Q: What does the study of a defect in DD-RSH-CAM (with r²SCAN's lattice and size correction) give for interstitial H in K2PtAs2 (Cmcm)?
A: The donor level below the CBM (DD-RSH-CAM) is 0.73 eV, the DD-RSH-CAM acceptor transition level of the defect relative to the valence band maximum is 0.80 eV, the deepest defect level from the nearest band edge (DD-RSH-CAM) is 0.73 eV and the DD-RSH-CAM formation energy of H_i⁺ at the VBM referenced to H2 gas is 0.67 eV.